[DFT-HSE06] ordered Zr₀.₂₅Ti₀.₇₅O₂ (P1), (001) plane strained biaxially by +1%: theoretical min. direct gap = 4.182 eV
[DFT-r2SCAN] scandium aluminate (C2/m), +1.6% equibiaxial strain in (001), other strain components zero: theoretical min. direct gap = 4.964 eV
[GW (G0W0 from PBE)] B1 sodium fluoride, (111) plane strained biaxially by -2%: theoretical min. direct gap = 10.55 eV [observed: unstrained NaF (NaCl structure, Fm-3m): band gap = 11.6 eV]
[DFT-HSE06] LaYO3 (P3m1): theoretical min. direct gap = 5.925 eV
[DFT (LDA)] Mg₂TiSiO₆ (R3): theoretical min. direct gap = 3.365 eV
[DFT (LDA)] CaZnO₂ (P3m1), -4.5% equibiaxial strain in (11-20), other strain components zero: theoretical min. direct gap = 1.754 eV
[HSE06@PBE] CdZn₃Se₃Te (Cm): theoretical min. direct gap = 1.214 eV
[rev-vdW-DF2] W₂Mo₂S₇Te (P3m1): theoretical min. direct gap = 1.099 eV
[r²SCAN+D3(BJ)] CsCaIBr2 (P4/mmm): theoretical min. direct gap = 5.015 eV
[HSE06@PBE] cubic barium zirconate (Pm-3m), +0.5% uniaxial deformation along [111]: theoretical min. direct gap = 5.220 eV [observed: unstrained BaZrO3 (cubic perovskite, Pm-3m): smallest direct gap = 5.3 eV (Γ-Γ)]
[GW (G0W0 from PBE)] ZrO2 (P42/nmc), -1.5% biaxial strain in the (110) plane: theoretical min. direct gap = 5.505 eV [observed: ZrO2 (tetragonal, P42/nmc): smallest direct gap = 5.87 eV (film, nanostructure, 5 nm layers in Al2O3 nanolaminate, Al2O3 absorption subtracted, optical transmission and reflection)]
[HSE06@PBE] BaAlSiH (P3m1), +3% equibiaxial strain in (10-10), other strain components zero: theoretical min. direct gap = 1.577 eV